Task: estimate the r2SCAN+rVV10 result for the reaction Si-H + H2S → Si-SH + H2 of one molecule with one Si-H bond in Si40C44H60 model of a-SiC:H at 42 at% H (at one 1.49 Å bond picked for a low transition state, with the attacked Si bonded to 1 H and 3 C, and the leaving H to 1 Si, at the transition state) (remark: the glass is a bond-switching model).
Answer: imaginary wavenumber with the rest of the glass held still 622 cm-1, distance from the attacked Si to the leaving H 1.78 Å, distance from the attacked Si to the molecule's S 2.77 Å, distance from the molecule's S to the transferred H 1.89 Å and distance from the leaving H to the transferred H 0.87 Å

Q: What does r2SCAN+rVV10 give for the reaction Se-Se + H2 → Se-H + H-Se of one molecule with one Se-Se bond in amorphous GeSe2 (at one 2.34 Å bond picked as typical, with the attacked Se bonded to 1 Se and 1 Ge, and the leaving Se to 1 Se and 1 Ge at an angle of 102° to the bond, at the transition state) (remark: a learned potential made the glass; other bonds change too)?
A: The imaginary wavenumber with the rest of the glass held still is 302 cm-1, the distance from the attacked Se to the leaving Se is 3.80 Å, the distance from the attacked Se to the molecule's attacking H is 2.10 Å, the distance from the molecule's attacking H to the transferred H is 0.81 Å and the distance from the leaving Se to the transferred H is 2.13 Å.

Task: estimate the r2SCAN+rVV10 result for the reaction Na-O + NH3 → Na-NH2 + H-O of one molecule with one Na-O bond in a-Na2Si2O5 (at one 2.24 Å bond picked as typical, with the attacked Na bonded to 5 O, and the leaving O to 1 Si and 3 Na at angles of 86°, 116° and 120° to the bond, at the transition state) (remark: a learned potential made the glass; other bonds change too; the attacked bond doesn't fully break; a higher saddle may lie on the way).
Answer: imaginary wavenumber with the rest of the glass held still 216 cm-1, distance from the attacked Na to the leaving O 3.00 Å, distance from the attacked Na to the molecule's N 2.20 Å, distance from the molecule's N to the transferred H 2.37 Å and distance from the leaving O to the transferred H 0.98 Å

Task: estimate the r2SCAN+rVV10 result for the reaction P-O + HBr → P-Br + H-O of one molecule with one P-O bond in P-doped silica glass (PSG, atomic P/Si = 1/8, Si32P4O74 supercell) (at one 1.58 Å bond picked for a low transition state and for a low product, with the attacked P bonded to 4 O, and the leaving O to 1 P and 1 Si at an angle of 143° to the bond, at the transition state) (remark: the glass is a bond-switching model; other bonds change too; the highest of 2 saddles; a higher saddle may lie on the way).
Answer: imaginary wavenumber with the rest of the glass held still 113 cm-1, distance from the attacked P to the leaving O 2.20 Å, distance from the attacked P to the molecule's Br 2.20 Å, distance from the molecule's Br to the transferred H 3.79 Å and distance from the leaving O to the transferred H 1.57 Å